We ran r2SCAN on a 180° domain wall on the (100) plane of Pca2_1 ZrO$_2$ (with the tetragonal pattern kept and the polar layers in register) (remark: not checked against measurements) and found that its domain wall formation energy per unit area is 189.6 mJ/m², its barrier for the whole wall to move one step, with oxygen staying in its cation tetrahedron is 66.8 mJ/m² and its change in polarization across the wall, with oxygen staying in its cation tetrahedron is 103.1 μC cm⁻².